DFT results

Calculations on mobile electrons in AgCdAlTe$_3$ (space group Cm, monoclinic) with r²SCAN + spin-orbit coupling (remark: The undoped crystal's own electrons and holes change the coefficient by 10 μV/K or more up to 10¹⁸ per cm³ at 900 K, and the second set's often at heavier doping and lower temperature too. Those values hang on the gap, and on giving electrons and holes the same relaxation time. r2SCAN usually makes a gap too narrow. HSE06 gives these bands a gap of 1.22 eV) yield a Seebeck coefficient at room temperature and a carrier concentration of 1e+18 cm⁻³ of -240 μV/K, a Seebeck coefficient at room temperature and a carrier concentration of 1e+19 cm⁻³ of -90 μV/K and a Seebeck coefficient at room temperature and a carrier concentration of 1e+20 cm⁻³ of -73 μV/K.